DFT results

Calculations on 4-atom tin cluster on an unsupported MoS2 monolayer with one out of 16 upper-layer S atoms missing (unreacted with the surface) with PBEsol (remark: the same calculation in r2SCAN+rVV10 missed its lab check; the flat form isn't level) yield an energy difference between heaped or upright and flat-lying structures (former minus latter) of 0.33 eV.